Simulation summary

Within scalar-relativistic PBE0, the C + Br system (two neutral atoms in free space) (lowest state found, impact parameter b = 0, vs. Ecm) (remark: not checked against measurements) is found to have a minimum interatomic separation R_min in a collision at 1000 eV of 0.3807 angstrom and a minimum interatomic separation R_min in a collision at 3000 eV of 0.2336 angstrom.

the Rb + Hf system (two neutral atoms in free space) (lowest state found, impact parameter b = 0, vs. Ecm) was studied in scalar-relativistic PBE0 (remark: not checked against measurements), where its minimum interatomic separation R_min in a collision at 300 eV equals 0.931 angstrom, its minimum interatomic separation R_min in a collision at 1000 eV equals 0.685 angstrom and its minimum interatomic separation R_min in a collision at 3000 eV equals 0.507 angstrom.

Within scalar-relativistic MP2, an isolated pair of neutral Xe and Ir atoms (lowest electronic state found, head-on collision, by centre-of-mass energy) (remark: not checked against measurements) is found to have a minimum interatomic separation R_min in a collision at 300 eV of 1.027 angstrom, a minimum interatomic separation R_min in a collision at 1000 eV of 0.769 angstrom and a minimum interatomic separation R_min in a collision at 3000 eV of 0.566 angstrom.

the Y + I system (two neutral atoms in free space) (lowest state found, impact parameter b = 0, vs. Ecm) was studied in scalar-relativistic r²SCAN (remark: not checked against measurements), where its minimum interatomic separation R_min in a collision at 1 eV equals 2.100 angstrom, its minimum interatomic separation R_min in a collision at 3 eV equals 2.020 angstrom, its minimum interatomic separation R_min in a collision at 10 eV equals 1.842 angstrom, its minimum interatomic separation R_min in a collision at 30 eV equals 1.593 angstrom, its minimum interatomic separation R_min in a collision at 100 eV equals 1.260 angstrom and its minimum interatomic separation R_min in a collision at 300 eV equals 0.965 angstrom.

Within scalar-relativistic r²SCAN, the Mg + I system (two neutral atoms in free space) (lowest state found, impact parameter b = 0, vs. Ecm) (remark: not checked against measurements) is found to have a minimum interatomic separation R_min in a collision at 1 eV of 1.944 angstrom, a minimum interatomic separation R_min in a collision at 3 eV of 1.843 angstrom, a minimum interatomic separation R_min in a collision at 10 eV of 1.632 angstrom, a minimum interatomic separation R_min in a collision at 30 eV of 1.352 angstrom, a minimum interatomic separation R_min in a collision at 100 eV of 1.027 angstrom and a minimum interatomic separation R_min in a collision at 300 eV of 0.783 angstrom.

the Li + Y system (two neutral atoms in free space) (lowest state found, impact parameter b = 0, vs. Ecm) was studied in scalar-relativistic r²SCAN (remark: not checked against measurements), where its minimum interatomic separation R_min in a collision at 1000 eV equals 0.3068 angstrom and its minimum interatomic separation R_min in a collision at 3000 eV equals 0.1764 angstrom.

the Se + Ba system (two neutral atoms in free space) (lowest state found, impact parameter b = 0, vs. Ecm) was studied in scalar-relativistic PBE0 (remark: not checked against measurements), where its minimum interatomic separation R_min in a collision at 1 eV equals 2.017 angstrom, its minimum interatomic separation R_min in a collision at 3 eV equals 1.941 angstrom, its minimum interatomic separation R_min in a collision at 10 eV equals 1.769 angstrom, its minimum interatomic separation R_min in a collision at 30 eV equals 1.528 angstrom, its minimum interatomic separation R_min in a collision at 100 eV equals 1.219 angstrom and its minimum interatomic separation R_min in a collision at 300 eV equals 0.936 angstrom.

Within scalar-relativistic Hartree-Fock, the Li + Mg system (two neutral atoms in free space) (lowest state found, impact parameter b = 0, vs. Ecm) (remark: not checked against measurements) is found to have a minimum interatomic separation R_min in a collision at 1000 eV of 0.1891 angstrom and a minimum interatomic separation R_min in a collision at 3000 eV of 0.0980 angstrom.

the Sc + Pt system (two neutral atoms in free space) (lowest state found, impact parameter b = 0, vs. Ecm) was studied in scalar-relativistic PBE0 (remark: not checked against measurements; lacks spin-orbit coupling, which matters here), where its minimum interatomic separation R_min in a collision at 1 eV equals 1.647 angstrom, its minimum interatomic separation R_min in a collision at 3 eV equals 1.594 angstrom, its minimum interatomic separation R_min in a collision at 10 eV equals 1.474 angstrom, its minimum interatomic separation R_min in a collision at 30 eV equals 1.302 angstrom and its minimum interatomic separation R_min in a collision at 100 eV equals 1.070 angstrom.

Within scalar-relativistic LDA, the Al + K system (two neutral atoms in free space) (lowest state found, impact parameter b = 0, vs. Ecm) (remark: not checked against measurements) is found to have a minimum interatomic separation R_min in a collision at 1000 eV of 0.4225 angstrom and a minimum interatomic separation R_min in a collision at 3000 eV of 0.2589 angstrom.

Within scalar-relativistic PBE0, the He + Mn system (two neutral atoms in free space) (lowest state found, impact parameter b = 0, vs. Ecm) (remark: not checked against measurements) is found to have a minimum interatomic separation R_min in a collision at 1000 eV of 0.2176 angstrom and a minimum interatomic separation R_min in a collision at 3000 eV of 0.1156 angstrom.

an isolated pair of neutral V and Hf atoms (lowest electronic state found, head-on collision, by centre-of-mass energy) was studied in scalar-relativistic CCSD(T) (remark: not checked against measurements; lacks spin-orbit coupling, which matters here), where its minimum interatomic separation R_min in a collision at 30 eV equals 1.275 angstrom and its minimum interatomic separation R_min in a collision at 100 eV equals 1.042 angstrom.

the Ni + W system (two neutral atoms in free space) (lowest state found, impact parameter b = 0, vs. Ecm) was studied in scalar-relativistic Hartree-Fock (remark: not checked against measurements; lacks spin-orbit coupling, which matters here), where its minimum interatomic separation R_min in a collision at 10 eV equals 1.675 angstrom, its minimum interatomic separation R_min in a collision at 30 eV equals 1.340 angstrom and its minimum interatomic separation R_min in a collision at 100 eV equals 1.069 angstrom.

the O + Pb system (two neutral atoms in free space) (lowest state found, impact parameter b = 0, vs. Ecm) was studied in scalar-relativistic PBE0 (remark: not checked against measurements; lacks spin-orbit coupling, which matters here), where its minimum interatomic separation R_min in a collision at 1 eV equals 1.496 angstrom, its minimum interatomic separation R_min in a collision at 3 eV equals 1.452 angstrom, its minimum interatomic separation R_min in a collision at 10 eV equals 1.346 angstrom, its minimum interatomic separation R_min in a collision at 30 eV equals 1.186 angstrom and its minimum interatomic separation R_min in a collision at 100 eV equals 0.949 angstrom.

Within scalar-relativistic ωB97M-V, an isolated pair of neutral Sn atoms (lowest electronic state found, head-on collision, by centre-of-mass energy) (remark: not checked against measurements) is found to have a minimum interatomic separation R_min in a collision at 1000 eV of 0.729 angstrom and a minimum interatomic separation R_min in a collision at 3000 eV of 0.527 angstrom.

Within scalar-relativistic MP2, the Ti + Se system (two neutral atoms in free space) (lowest state found, impact parameter b = 0, vs. Ecm) (remark: not checked against measurements; less sure, as one determinant describes the pair poorly) is found to have a minimum interatomic separation R_min in a collision at 100 eV of 1.027 angstrom.